Calculated properties

SiCl₃* dissociation to SiCl₂* + Cl* at the (100) surface of rhodium; optB88-vdW//rev-vdW-DF2 (remark: the same calculation in rev-vdW-DF2 missed its lab check); activation energy (E_a) relative to the adsorbed reactant state: 0.04 eV